Simulation summary

FeOF (P21/m, No. 11)
functional: r²SCAN+U+rVV10
ρ: 4.95 g/cm³
expt.: FeOF (rutile, P42/mnm): density = 4.56 g/cm³ (X-ray density, X-ray cell)

SrMnO3 (Pm-3m)
functional: r²SCAN+U
ρ: 5.78 g/cm³
E_compound − E_competing phases: 40 meV atom⁻¹

AgBaSb (P63/mmc, No. 194)
functional: r2SCAN
ρ: 6.38 g/cm³
E_compound − E_competing phases: -111 meV atom⁻¹
cohesive energy: 3.42 eV per atom

VPtF8 (Pmna, No. 53)
functional: r²SCAN+U+rVV10
ρ: 5.55 g/cm³
E_compound − E_competing phases: 43 meV atom⁻¹

PtI2 (Pmna)
functional: r2SCAN
ρ: 6.44 g/cm³
E_compound − E_competing phases: 50 meV atom⁻¹
cohesive energy: 2.89 eV per atom
expt.: PtI2 (P21/c): density = 7.65 g/cm³; PtI2 (phase not stated): cohesive energy = 2.87 eV per atom (heats of formation)

AlTaC2 (R-3m, No. 166)
functional: PBEsol
ρ: 9.33 g/cm³
E_compound − E_competing phases: 234 meV atom⁻¹
density of states at the Fermi level: 0.16 per eV per atom

NdLuTi2O7 (Ima2)
functional: r²SCAN+U
ρ: 6.59 g/cm³

ordered TiNI0.5Cl0.5 (Pmma, No. 51)
functional: r²SCAN+rVV10
ρ: 3.59 g/cm³
cohesive energy: 5.29 eV per atom

ZnAg2I4 (I-4, No. 82)
functional: r²SCAN+rVV10
ρ: 5.45 g/cm³
E_compound − E_competing phases: 3 meV atom⁻¹
cohesive energy: 2.41 eV per atom

Al2BeTe4 (Amm2, No. 38)
functional: r²SCAN+rVV10
ρ: 4.61 g/cm³
E_compound − E_competing phases: 91 meV atom⁻¹
cohesive energy: 3.48 eV per atom

CdMg2B2 (R-3m, No. 166)
functional: r²SCAN+rVV10
ρ: 4.34 g/cm³
E_compound − E_competing phases: 28 meV atom⁻¹
cohesive energy: 3.64 eV per atom
density of states at the Fermi level: 0.22 per eV per atom

La2NbCo3Be12 (P6/mmm)
functional: r2SCAN
ρ: 5.16 g/cm³
E_compound − E_competing phases: 95 meV atom⁻¹
cohesive energy: 4.22 eV per atom
density of states at the Fermi level: 0.21 per eV per atom

ordered Hf0.75Zr0.25C (Cmmm, No. 65)
functional: r2SCAN
ρ: 11.09 g/cm³
E_compound − E_competing phases: 3 meV atom⁻¹
cohesive energy: 7.97 eV per atom
density of states at the Fermi level: 0.11 per eV per atom

Ni9BaP5 (P63/mmc, No. 194)
functional: r2SCAN
ρ: 6.96 g/cm³
E_compound − E_competing phases: -36 meV atom⁻¹
cohesive energy: 4.76 eV per atom
density of states at the Fermi level: 0.55 per eV per atom

ordered BeSe0.8S0.2 (P-4m2, No. 115)
functional: r²SCAN+rVV10
ρ: 3.96 g/cm³
E_compound − E_competing phases: 8 meV atom⁻¹
cohesive energy: 4.33 eV per atom

ScTlSe2 (R-3m, No. 166)
functional: r²SCAN+rVV10
ρ: 6.58 g/cm³
E_compound − E_competing phases: -45 meV atom⁻¹
cohesive energy: 4.44 eV per atom

MgGe2B12 (Pnma)
functional: r²SCAN+rVV10
ρ: 3.45 g/cm³
cohesive energy: 5.80 eV per atom

α-Bi2O5Se
functional: r²SCAN+rVV10
ρ: 7.61 g/cm³
E_compound − E_competing phases: -52 meV atom⁻¹
cohesive energy: 4.01 eV per atom

GeSi5As4 (C2/m)
functional: r2SCAN
ρ: 3.56 g/cm³
E_compound − E_competing phases: 37 meV atom⁻¹
cohesive energy: 3.93 eV per atom

MnCoLa2O6 (P21/c, No. 14)
functional: r²SCAN+U
ρ: 6.84 g/cm³
E_compound − E_competing phases: -37 meV atom⁻¹

PtO2 (Pbcn, No. 60)
functional: r2SCAN
ρ: 11.72 g/cm³
cohesive energy: 4.38 eV per atom
expt.: PtO2 (phase not stated): density = 10200 kg/m³ (298 K)

Ga4GeO4 (I-4)
functional: r2SCAN
ρ: 4.91 g/cm³
E_compound − E_competing phases: 236 meV atom⁻¹
cohesive energy: 4.29 eV per atom

Ir2Al2Sr3BaSbAsO6 (P4mm, No. 99)
functional: r2SCAN
ρ: 7.29 g/cm³
E_compound − E_competing phases: 87 meV atom⁻¹
cohesive energy: 5.54 eV per atom
density of states at the Fermi level: 0.22 per eV per atom

Heusler MnCo2Si (Fm-3m, No. 225)
functional: r2SCAN
ρ: 7.67 g/cm³
E_compound − E_competing phases: -73 meV atom⁻¹
cohesive energy: 4.81 eV per atom
density of states at the Fermi level: 0.28 per eV per atom